DFT results

third intermediate in the aqueous cleavage of the Si-N bond of SiF2-NH in the ring SiF2NH(SiH2NH) (a cluster model of silicon nitride) by F⁻, 3 further explicit waters, etchant at 1 mol/L, associative path; at this point: adduct / ωB97M-V/SMD//B3LYP-D4 / Si-N WBO (bond to leaving group): 0.43 / intrinsic atomic orbital (IAO) charge on the Si center: 1.96 e / intrinsic atomic orbital (IAO) charge of the departing nitrogen: -0.99 e
second transition state for Si–N bond cleavage by aqueous F⁻ in the SiCN cluster model SiF3-N(CH3)SiH3, 3 further explicit waters, etchant at 1 mol/L, associative path; at this point: Si-O forms / ωB97M-V/SMD//B3LYP-D4 / Si-N WBO (bond to leaving group): 0.70 / intrinsic atomic orbital (IAO) charge on the Si center: 1.96 e / intrinsic atomic orbital (IAO) charge of the departing nitrogen: -1.02 e / Wiberg bond index (WBI) for the incipient Si–O bond: 0.12